Simulation summary

vacuum-separated HfO2 (211) slab containing 3 cation planes and constructed from the antipolar orthorhombic structure (space group Pbca), indices in the a, b, c = 10.0, 5.2, 5.0 Å setting, adsorbate-free by one-shot HSE06 on r2SCAN+rVV10 orbitals and geometries (remark: not checked against measurements) => surface energy σ (mean of both faces) 1.25 J m⁻², energy difference E − E_m (m: bulk monoclinic P21/c phase) 636.8 meV per cation, energy of the parent bulk crystal relative to the bulk monoclinic (P21/c) phase 56.9 meV per cation
substrate-free ZrO2 film 6 cation layers thick, cut parallel to the (100) plane of the monoclinic P21/c crystal, in-plane cell optimized, areas taken as A_0 (as cut), no surface passivation by PBEsol on r2SCAN+rVV10 geometries (remark: not checked against measurements) => surface energy σ (mean of both faces) 1.59 J m⁻², energy difference E − E_m (m: bulk monoclinic P21/c phase) 459.1 meV per cation, absolute electrostatic potential energy difference between the vacuum regions on either side of the slab 0.00 eV
free-standing (011) slab of polar orthorhombic (Pca21) Hf0.5Zr0.5O2 with 8 cation layers, polar axis c, Hf and Zr in alternate planes, with 1 × (O replaced by N on the positive face and H⁺ added on the negative face) per 37 Å² cell by r2SCAN+rVV10 (remark: not checked against measurements) => surface energy σ (mean of both faces, relative to the crystal and free NH3 and H2O at 0 K) 2.12 J m⁻², formation energy relative to bulk monoclinic P21/c and gas-phase NH3 and H2O at 0 K 659.7 meV per cation, energy of the parent bulk crystal relative to the bulk monoclinic (P21/c) phase 38.7 meV per cation